Computed values

amorphous multicomponent oxide with In, Ga and Zn cations in a mole ratio of 2:1:1, Ga atom (with a share of the trapped electrons; neighbours O at 1.84, 1.87 and 1.90 Å; nearest metal In at 2.65 Å; 1.56 Å from the defect) at an O vacancy with one H 2.6 Å away (charge -1; as H on metal; the missing O was bonded to 1 In, 1 Ga and 2 Zn; the metals nearest to the vacant site are Ga at 1.6 Å, In at 1.7 Å, Zn at 2.2 Å, Zn at 2.3 Å and Zn at 3.6 Å)
functional: LAK on r2SCAN geometries
remark: such values missed their lab check; a learned potential made the glass; metals trap two of the electrons, and in HSE06 such forms are almost never as stable as charge +1
NQCC C_Q for Ga-71: 15.6 MHz
quadrupolar asymmetry parameter η<sub>Q</sub>: 0.80

BAs (F-43m) with Mg on 6.25% of the B sites (2.3×10²¹ cm⁻³), periodic array of neutral dopants, at the undoped r2SCAN lattice, no spin-orbit coupling
functional: HSE06 on r2SCAN geometries
remark: this method missed its lab check
theoretical doped-minus-undoped band gap difference using the host-like band edges: -0.348 eV

an extra Br atom in amorphous Ti35Si22N43, in one cell, at the most stable site, with nearby atoms Ti 2.57, Ti 2.61, Ti 2.70, Ti 2.73, N 2.76, Ti 2.87, N 2.92 Å away
functional: r2SCAN meta-GGA
remark: a most stable site has a host atom moved to another place, and a lower one may have been missed; a learned potential made the glass
Br vibrational frequency (frozen host, lowest of three modes): 142 cm-1
intermediate of the three vibrational eigenfrequencies of the Br atom in a static host: 176 cm-1
wavenumber of the highest of three localised bromine modes in a rigid host: 200 cm-1

fluorinated (-111) facet of m-HfO<sub>2</sub> (θ_F = 18.3 nm⁻²), O atom (bonded to C; one of 5 alike) of intact adsorbed W(CO)6, surface coverage 0.76 nm⁻²
functional: HSE06 ΔSCF on r2SCAN+rVV10 geometries
remark: its lab check passed, but had no case like this; the surface is metastable, as it has a lower form; a bond of the surface opens
O 1s binding energy (referenced to the vacuum level of the adsorbate-free surface, calibrated to one measured line): 539.63 eV
oxygen 1s core-electron binding energy shift (ΔCEBE) from the same level in the substrate: 1.68 eV

beta-gallium sesquioxide (C2/m), zinc-for-gallium substitution paired with a zirconium-for-gallium substitution, lowest-energy configuration for each charge state
functional: DD-r2SCAN
remark: not checked against measurements
defect relaxation volume in charge state +1 at E<sub>F</sub> = E<sub>VBM</sub>: 12.3 Å^3
relaxation volume ΔV<sub>rel</sub> of the +1 charge state, Fermi energy at the conduction band edge: 19.5 Å^3

amorphous multicomponent oxide with In, Ga and Zn cations in a mole ratio of 2:3:1, Zn atom (bonded to 4 O at 1.88 to 2.19 Å), defect-free quenched configuration #4
functional: LAK on r2SCAN geometries
remark: such values missed their lab check; a learned potential made the glass
C_Q(⁶⁷Zn): 34.6 MHz

SiHCl<sub>3</sub>* → SiHCl<sub>2</sub>* + Cl* on Co/Si-terminated CoSi(100) with 0.6 iPr-dad per nm², 1.56 nm² cell, iPr-dad: 1,4-diisopropyl-1,4-diazabutadiene
functional: RPBE//rev-vdW-DF2
remark: not checked against measurements
ΔE<sub>rxn</sub> (species adsorbed separately): -0.01 eV

In-Ga-O in the amorphous phase (In:Ga at. ratio 1:5), O atom (neighbours Ga at 1.88 Å (which has 5 O), Ga at 1.96 Å (5 O), In at 2.19 Å (6 O), In at 2.33 Å (6 O)), defect-free quenched configuration #4
functional: HSE06 ΔSCF on r2SCAN geometries
remark: not checked against measurements; a learned potential made the glass
O 1s core-level binding energy shift relative to the O average in the defect-free film: 0.02 eV

hafnon (hafnium(IV) silicate), lanthanum-for-hafnium substitution paired with a titanium-for-hafnium substitution, charge +1, spin 1, about C1 symmetry, nucleus: O with 1 Si at 1.66 Å and 2 Hf at 2.20 to 2.29 Å, 8.21 Å from the atom with the most spin
functional: DD-PBE0 on HSE06 geometries
Fermi contact hyperfine coupling a<sub>iso</sub> of ¹⁷O: -27.8 MHz
¹⁷O anisotropic hfi parameter (A∥ − a)/2: -29.7 MHz
net spin within the atom's Voronoi cell: 0.354 electrons

short-circuited MoSi<sub>2</sub>(001)/HfO<sub>2</sub>(001)/MoSi<sub>2</sub>(001) capacitor with a ferroelectric Pca2_1 film and Si-terminated electrodes, 8 cation planes thick, tetragonal MoSi2 strained to fit the film, abrupt single-domain model, polarization counted from cubic fluorite
functional: RPBE on r2SCAN+rVV10 geometries
remark: the same calculation in r2SCAN+rVV10 missed its lab check; includes any change in the interface's bonding
n-type SBH difference between polarization states (away from minus toward the electrode): -0.93 eV

La/Mo co-doped tetragonal Hf<sub>0.5</sub>Zr<sub>0.5</sub>O<sub>2</sub> (P42/nmc) with 12.5% La and 6.25% Mo on the cation sites, zero pressure, one Hf<sub>13</sub>Zr<sub>13</sub>La<sub>4</sub>Mo<sub>2</sub>O<sub>64</sub> SQS
functional: r2SCAN meta-GGA
remark: not checked against measurements; the tetragonal cell is distorted, and is tetragonal only on average
theoretical energy band gap (counting any defect levels): 2.70 eV

aluminium nitride, scandium-for-aluminum substitution paired with an yttrium-for-aluminum substitution, charge -1, spin 1/2, about C1 symmetry, nucleus: Y with 5 N at 2.15 to 3.00 Å, part of the defect, 3.05 Å from the atom with the most spin
functional: r2SCAN on HSE06 geometries
remark: hardly checked against measurements for such a metal; the isotropic part lacks core polarization
A<sub>iso</sub>(⁸⁹Y): -33.3 MHz
anisotropic ⁸⁹Y hyperfine parameter b (A∥ = a + 2b): -11.1 MHz

N<sub>2</sub>O* → NO* + N* on Ru(0001) at a p-cymene precoverage of 0.6 nm⁻², 1.59 nm² cell, cymene: p-cymene
functional: r2SCAN+rVV10//rev-vdW-DF2
remark: the same calculation in rev-vdW-DF2 missed its lab check on clean surfaces' barriers; the clean surface's value is doubtful; the clean surface's cell may differ in width
coverage-induced shift of the transition-state energy from its clean-surface value, both relative to the gas phase: -0.06 eV

rhombohedral lanthanum aluminium oxide, cobalt-for-aluminum substitution, μ<sub>tot</sub>(q = -1) = 3 μB, μ<sub>tot</sub>(q = -2) = 2 μB
functional: DD-r2SCAN
remark: a lower electronic state was found; such values missed their lab check
ΔE<sub>rel</sub> at q = -1, initial geometry q = -2: 1.00 eV
dimensionless Huang–Rhys coupling constant S for the defect relaxing in charge state -1 from its charge -2 geometry: 24
effective phonon energy at charge -1, -1/-2 configuration coordinate: 34 meV
ΔE<sub>rel</sub> at q = -2, initial geometry q = -1: 0.95 eV
dimensionless Huang–Rhys coupling constant S for the defect relaxing in charge state -2 from its charge -1 geometry: 23
effective phonon energy at charge -2, -1/-2 configuration coordinate: 33 meV

polar orthorhombic (Pca21) Hf0.75Zr0.25O2 with Mg on 3.12% of the cation sites and compensating vacancies on 1.56% of the O sites, stress-free, one quasi-random Hf23Zr8MgO63 cell, single domain, axis 1 the long one and 3 along the polarization as counted from fluorite
functional: r2SCAN+rVV10
remark: not checked against measurements
elastic tensor component C<sub>44</sub>: 89 GPa
elastic tensor component C<sub>55</sub>: 88 GPa
elastic tensor component C<sub>66</sub>: 126 GPa

α-cristobalite SiO<sub>2</sub>(101) surface with 4.9 single silanol groups per nm², band of the antisymmetric Ga-O stretch of OH bonded to Ga (one mode per cell) at the reacting site before the step Ga-O-H* + HfCl4 → Ga-O-HfCl3* + HCl (earlier: GaMe3 binds at O-H and loses Me as CH4, then H2O replaces the grafted group's Me with OH, releasing CH4 (twice)), simulation cell of 1.6 nm²
functional: GGA-PBEsol
remark: such values missed their lab check in r2SCAN+rVV10; another conformer than in r2SCAN+rVV10; less sure, as it couples to atoms that were held
vibrational frequency in the harmonic approximation: 654 cm-1

a-InGaZnO<sub>4</sub> cooled at a rate of 3 × 10¹² K/s, O atom (bonded to 2 In and 1 Ga; to 3 In and 1 Ga without the defect; 1.65 Å from the defect) at interstitial H (charge -1; as a hydroxyl; nearest metals Ga at 2.4 Å, Zn at 2.4 Å, In at 2.5 Å, In at 2.8 Å and Ga at 3.3 Å)
functional: HSE06 on r2SCAN geometries
remark: such values missed their lab check; a learned potential made the glass; it may ionize in a larger cell; metals trap two of the electrons, and in HSE06 such forms are almost never as stable as charge +1; includes a lasting rearrangement of the glass
¹⁷O C_Q: 4.83 MHz

first transition state of In-Sb bond breaking in the aqueous etching of InSb by HBr (modeled with the In(OH)<sub>2</sub>(H<sub>2</sub>O)-SbH<sub>2</sub> cluster), 3 further explicit waters, etchant at 1 mol/L, its parts already together, a path on which the metal first binds the new group; at this point: In-Br forms
functional: B3LYP-D4/C-PCM
remark: the vibrations don't confirm a saddle
In–Sb_LG distance (LG: leaving group): 2.773 angstrom
modulus of the imaginary frequency ω<sub>i</sub>: 30 cm-1
internuclear distance of the nascent In–Br bond: 3.333 angstrom
angle between the incoming and leaving groups at the reaction center: 90 °

AlN:Mg,Ti (8.33 and 8.33 cat%, respectively), layered hexagonal structure with the layers fixed flat, -1% biaxial strain relative to the wurtzite phase's (0001) plane, one Al<sub>40</sub>Mg<sub>4</sub>Ti<sub>4</sub>N<sub>48</sub> SQS cell
functional: HSE06 on r2SCAN+rVV10 geometries
remark: this method missed its lab check
theoretical energy band gap (counting any defect levels): 2.24 eV

Si(110)/SiO<sub>2</sub>/HfO<sub>2</sub> stack, O atom (bonded to 3 Hf at 1.99 to 2.05 Å; 2.8 Å from the defect's centre; 1.5 Å into the amorphous HfO2 from the SiO2/HfO2 interface nearest the channel's upper face) at an O vacancy (charge 0; 0.9 Å into the amorphous HfO2 from the SiO2/HfO2 interface nearest the channel's upper face) in a stack
functional: r2SCAN ΔSCF on HSE06 geometries
remark: atoms' shifts narrowly missed their lab check; one small model of the interface
O 1s core-level shift (CLS) referenced to the same atom in the defect-free cell: -0.08 eV

amorphous HfO2 on amorphous InGa3Zn2O8, O atom (bonded to 1 Ga at 1.90 Å, 1 Zn at 1.99 Å and 1 Hf at 2.03 Å; 3.1 Å from the defect's centre; 0.2 Å into the amorphous InGa3Zn2O8 from the interface) at a Ga vacancy with added 3 H (charge 0; 2.5 Å into the amorphous InGa3Zn2O8 from the interface) in a stack
functional: PBEsol ΔSCF on HSE06 geometries
remark: atoms' shifts narrowly missed their lab check; one small model of the interface
ΔBE(O 1s) vs. the interior mean of defect-free amorphous InGa<sub>3</sub>Zn<sub>2</sub>O<sub>8</sub>: -0.62 eV
initial-state O 1s CLS vs. the mean line of the defect-free a-InGa<sub>3</sub>Zn<sub>2</sub>O<sub>8</sub> interior: -0.64 eV
final-state contribution to the O 1s core-level shift relative to the mean line inside defect-free amorphous InGa<sub>3</sub>Zn<sub>2</sub>O<sub>8</sub>: 0.02 eV

reaction Sc(N(CH3)2)3* → Sc(N(CH3)2)2* + N(CH3)2* on Sc/Si-terminated ScSi(010) (axes c < a < b)
functional: optB88-vdW//rev-vdW-DF2
remark: the same calculation in rev-vdW-DF2 missed its lab check
E<sub>a</sub> from the adsorbed reactant: 0.96 eV
apparent activation energy relative to the gas-phase reactant: -3.07 eV

AlAs:Be (F-43m, [Be] = 1.4×10²¹ cm⁻³, 6.25% of the Al sublattice), periodic charge-neutral doping, pristine r2SCAN lattice constants, SOC not included
functional: r2SCAN meta-GGA
remark: not checked against measurements
VBM shift upon doping, with host-core alignment: 0.142 eV
spectral weight P<sub>Km</sub>(k) of the valence band edge state: 99 %
proportion of the VBM wavefunction residing on Be: 1.5 %
change in CBM energy due to doping, with the host atom cores as reference: 0.125 eV
remaining spectral weight at the bottom of the conduction band: 100 %
Be contribution to the conduction band minimum: 2.2 %

amorphous multicomponent oxide with In, Ga and Zn cations in a mole ratio of 4:2:3, O atom (bonded to 1 In, 1 Ga and 1 Zn; 2.85 Å from the defect) at an O vacancy (charge 0; the missing O was bonded to 1 In, 1 Ga and 2 Zn; nearest metals Ga at 1.5 Å, Zn at 1.7 Å, Zn at 2.1 Å, In at 2.4 Å and Zn at 3.4 Å)
functional: HSE06 on r2SCAN geometries
remark: such values missed their lab check; a learned potential made the glass
¹⁷O C_Q: 6.09 MHz